1. LiTl2CoCl6 [Fm-3m]: r2SCAN+rVV10 formation enthalpy -1.3 eV/atom
2. Ti4SnC2S [P-6m2]: r2SCAN formation enthalpy -1.1 eV/atom
3. ThBaO₃ [#140]: r2SCAN formation enthalpy -3.6 eV/atom
4. Ga₃Ir₃MoTi₂ [#193]: PBE formation enthalpy -0.5 eV/atom
5. Ir₆FeMn₃ [#123]: r2SCAN formation enthalpy -0.3 eV/atom
6. ArNiF₄ [#14], spin polarization neglected: r2SCAN+rVV10 formation enthalpy -1.3 eV/atom
7. Pd2BrCl3 [P-1]: r2SCAN+rVV10 formation enthalpy -0.6 eV/atom
8. FeCs₃Cl₅ [#140]: r2SCAN+U+rVV10 formation enthalpy -2.0 eV/atom
9. ZnLi₂GeS₄ [#7]: r2SCAN+rVV10 formation enthalpy -1.0 eV/atom
10. ordered RbW₁.₅Mo₁.₅Te₃ [#174]: r2SCAN+rVV10 formation enthalpy -0.5 eV/atom
11. Sn₅In₃Au₄ [#215]: r2SCAN formation enthalpy -0.2 eV/atom
12. Au2InGa3 [Pn-3m]: r2SCAN formation enthalpy -0.2 eV/atom
13. Bi2TeO6 [R-3]: r2SCAN+D3 formation enthalpy -1.2 eV/atom
14. ordered Cs₀.₅Li₀.₅MnAs [#99]: r2SCAN+rVV10 formation enthalpy -0.7 eV/atom
15. Co₁₅Mn₂Th₂ [#166]: r2SCAN formation enthalpy -0.1 eV/atom
16. Sn₂SrCl₆ [#38]: r2SCAN+rVV10 formation enthalpy -1.8 eV/atom
17. ZnMo₂N [#63]: PBE formation enthalpy -0.1 eV/atom
18. β-CoCsO₂: r2SCAN+rVV10 formation enthalpy -1.5 eV/atom
19. MgCaSi₂N₄ [#7]: r2SCAN formation enthalpy -1.4 eV/atom
20. Mn₂MgLiS₄ [#31]: r2SCAN formation enthalpy -1.2 eV/atom
21. VFe₂AgO₆ [#24]: PBE formation enthalpy -1.5 eV/atom
22. BiBrCl₂ [#62]: r2SCAN+D4 formation enthalpy -1.1 eV/atom
23. TlAsCl₄ [#2]: r2SCAN+rVV10 formation enthalpy -1.0 eV/atom
24. NbNdBa₂O₆ [#87], spin polarization neglected: PBE formation enthalpy -3.0 eV/atom
25. NaBO2 [Fd-3m]: PBE formation enthalpy -2.0 eV/atom [experiment: NaBO2 (R-3c): formation enthalpy -975.7 kJ/mol (298 K)]
26. Ta3Os4IrB2 [P4/mbm]: PBE formation enthalpy -0.4 eV/atom
27. SrEuNb2O6 [Fm-3m]: r2SCAN formation enthalpy -3.1 eV/atom
28. Ga₃PdGd₆ [#8]: r2SCAN formation enthalpy -0.6 eV/atom
29. CuNa₃C₄ [#166]: r2SCAN formation enthalpy 0.3 eV/atom
30. MgTlIBr₂ [#62]: r2SCAN+rVV10 formation enthalpy -1.3 eV/atom
31. Be₂LuEu₂Si₄ [#38]: r2SCAN formation enthalpy -0.6 eV/atom
32. CrMnAs [R-3m]: r2SCAN formation enthalpy -0.3 eV/atom